DFT results

crystal, space group, case, functional, result
Hg2Ag3, C2/m, on the lattice of Au2Ag3, r²SCAN, electronic density of states near the Fermi level (within about 0.2 eV) 0.245 states/eV per atom
AuNiSb, F-43m, -, HSE, electronic density of states near the Fermi level (within about 0.2 eV) 0.395 states/eV per atom; mean Fermi speed 10.34 10⁵ m/s; VRH shear modulus G 18.72 GPa; Young's modulus (Voigt–Reuss–Hill average) 53.45 GPa; C11 149.6 GPa; C12 109.3 GPa
SnGe, P-6m2, +0.75% uniaxial strain along [0001], DFT-LDA, electronic density of states near the Fermi level (within about 0.2 eV) 0.037 states/eV per atom; strain energy 0.585 meV per atom; stress along the uniaxial loading direction (positive for tension) 0.916 GPa
TiPtPdZn, I-4m2, -, BLYP, electronic density of states near the Fermi level (within about 0.2 eV) 0.733 states/eV per atom; mean Fermi speed 1.752 10⁵ m/s